Computed values

formula	case	method	remark	Al 2p3/2 XPS peak position on a Fermi-referenced binding-energy scale calibrated with one measured line [eV]
bare, unpassivated (110) RuAl	surface Al atom (bonded to 6 Ru and 3 Al, and to C and Mo of the adsorbate; level with the adsorbate-free surface's top heavy atom; one of 2 alike) beside intact adsorbed Mo(CO)6, θ = 1.00 nm⁻²	r²SCAN ΔSCF on r²SCAN+rVV10 geometries	its lab check passed, but had no case like this; its calibration, in a metal, may not carry over; at best metastable, as a reacted form is lower	72.13